{"compound": "triclinic Al₂V₂Rb₂O₇", "space_group": "P1, no. 1", "method": "PBE+U", "calculated gap between filled and empty bands at the mesh's k-points, which can be wider than the band gap (0 if under 0.1 eV) [eV]": 1.83}
{"compound": "cubic Mn₃PbNi₄O₁₂", "space_group": "Im-3, no. 204", "method": "PBE+U", "calculated gap between filled and empty bands at the mesh's k-points, which can be wider than the band gap (0 if under 0.1 eV) [eV]": 0.00}
{"compound": "tetragonal Ni₂AsO₅", "space_group": "I4₁/amd, no. 141", "method": "PBE+U", "calculated gap between filled and empty bands at the mesh's k-points, which can be wider than the band gap (0 if under 0.1 eV) [eV]": 0.00}
{"compound": "cubic Co₃Mn₄YO₁₂", "space_group": "Im-3, no. 204", "method": "DFT-r2SCAN", "calculated gap between filled and empty bands at the mesh's k-points, which can be wider than the band gap (0 if under 0.1 eV) [eV]": 0.00}
{"compound": "hexagonal CrAg₃Li₅O₆", "space_group": "P6₃cm, no. 185", "method": "DFT-r2SCAN", "calculated gap between filled and empty bands at the mesh's k-points, which can be wider than the band gap (0 if under 0.1 eV) [eV]": 0.96}
{"compound": "orthorhombic GaFeK₂F₇", "space_group": "Imma, no. 74", "method": "PBE+U", "calculated gap between filled and empty bands at the mesh's k-points, which can be wider than the band gap (0 if under 0.1 eV) [eV]": 3.07}
{"compound": "orthorhombic Mn₂Lu₂Ge₃Si", "space_group": "Immm, no. 71", "method": "DFT-PBE", "calculated gap between filled and empty bands at the mesh's k-points, which can be wider than the band gap (0 if under 0.1 eV) [eV]": 0.00}
{"compound": "Mn5Al2B2C", "space_group": "R-3m", "method": "DFT-PBE", "calculated gap between filled and empty bands at the mesh's k-points, which can be wider than the band gap (0 if under 0.1 eV) [eV]": 0.00}
{"compound": "hexagonal CoLi₃Na₃O₄", "space_group": "P6₃mc, no. 186", "method": "DFT-r2SCAN", "calculated gap between filled and empty bands at the mesh's k-points, which can be wider than the band gap (0 if under 0.1 eV) [eV]": 1.80}
{"compound": "MnCoP2O7", "space_group": "C2", "method": "DFT-r2SCAN", "calculated gap between filled and empty bands at the mesh's k-points, which can be wider than the band gap (0 if under 0.1 eV) [eV]": 1.92}
{"compound": "triclinic Mn₂CrLi₂O₇", "space_group": "P-1, no. 2", "method": "PBE+U", "calculated gap between filled and empty bands at the mesh's k-points, which can be wider than the band gap (0 if under 0.1 eV) [eV]": 1.41}
{"compound": "monoclinic V₄Pd₂O₉F₂", "space_group": "C2/m, no. 12", "method": "PBE+U", "calculated gap between filled and empty bands at the mesh's k-points, which can be wider than the band gap (0 if under 0.1 eV) [eV]": 0.00}